Calculated properties

* amorphous Ga2O3 (a-Ga2O3), Ga atom (bonded to 4 O; 2.90 Å from the defect) at interstitial H (charge -1; as H on metal; nearest metals Ga at 1.6 Å, Ga at 2.8 Å, Ga at 2.9 Å, Ga at 3.0 Å and Ga at 3.2 Å): HSE06 on r2SCAN geometries (remark: such values missed their lab check; a learned potential made the glass; usually not the lowest form at this charge) quadrupole interaction constant C_Q of the ⁷¹Ga nucleus 35.0 MHz
* indium gallium oxide (amorphous, 1 In per 1 Ga), Ga atom (neighbours O at 1.82, 1.84 and 1.88 Å; H at 1.56 Å; nearest metal Ga at 2.98 Å; 1.56 Å from the defect) at an O vacancy holding one H (charge -1; as H on metal; the missing O was bonded to 2 In and 1 Ga; nearest metals Ga at 1.9 Å, In at 2.3 Å, In at 2.5 Å, In at 3.6 Å and Ga at 3.7 Å): r²SCAN (remark: such values missed their lab check; a learned potential made the glass; it may ionize in a larger cell; metals trap two of the electrons, and in HSE06 such forms are almost never as stable as charge +1) quadrupole interaction constant C_Q of the ⁷¹Ga nucleus -21.6 MHz, η (EFG) 0.69